With r2SCAN, we obtain for ZnO (P63mc) (wurtzite structure, under a constant hydrostatic pressure of 8 GPa, in shear on (0001) along [1-100], other stresses relaxed, stress and strain counted from the hydrostatic state) an enthalpy of deformation (1.4% strain in shear) of 0.2 meV per atom, an enthalpy of deformation (3.5% strain in shear) of 1.4 meV per atom, an enthalpy of deformation (7% strain in shear) of 5.5 meV per atom, an enthalpy of deformation (10.5% strain in shear) of 12.1 meV per atom, an enthalpy of deformation (14% strain in shear) of 21.1 meV per atom and an enthalpy of deformation (17.5% strain in shear) of 32.3 meV per atom.
Calculations on Co (P6_3/mmc) (sheared along [1-100] on the (0001) plane with hydrostatic pressure held at 8 GPa, remaining stresses relaxed, stress and strain referenced to the hydrostatically compressed crystal) with PBEsol yield an enthalpy of deformation (1.4% strain in shear) of 0.7 meV per atom, an enthalpy of deformation (3.5% strain in shear) of 4.7 meV per atom, an enthalpy of deformation (7% strain in shear) of 18.2 meV per atom, an enthalpy of deformation (8.8% strain in shear) of 27.4 meV per atom, an enthalpy of deformation (9.6% strain in shear) of 31.8 meV per atom and an enthalpy of deformation (10.5% strain in shear) of 37.2 meV per atom.
With r2SCAN, we obtain for SiC (F-43m) (relaxed [100] tensile loading at a fixed hydrostatic pressure of 8 GPa, with the pressurized crystal as the stress and strain reference) an enthalpy change ΔH at a tensile strain of 30% of 1031.2 meV per atom, an enthalpy change ΔH at a tensile strain of 32.5% of 1192.3 meV per atom, an enthalpy change ΔH at a tensile strain of 35% of 1356.4 meV per atom, an enthalpy change ΔH at a tensile strain of 37.5% of 1519.1 meV per atom and an enthalpy change ΔH at a tensile strain of 40% of 1675.8 meV per atom.
Calculations on NbN (niobium nitride) (Fm-3m) (relaxed [111] tensile loading at a fixed hydrostatic pressure of 4 GPa, with the pressurized crystal as the stress and strain reference) with r2SCAN (remark: in r2SCAN the structure is unstable, or nearly so, even before it's strained) yield an enthalpy change ΔH at a tensile strain of 15% of 125.5 meV per atom, an enthalpy change ΔH at a tensile strain of 17.5% of 168.8 meV per atom, an enthalpy change ΔH at a tensile strain of 20% of 222.9 meV per atom, an enthalpy change ΔH at a tensile strain of 22.5% of 288.5 meV per atom, an enthalpy change ΔH at a tensile strain of 25% of 365.9 meV per atom and an enthalpy change ΔH at a tensile strain of 27.5% of 454.7 meV per atom.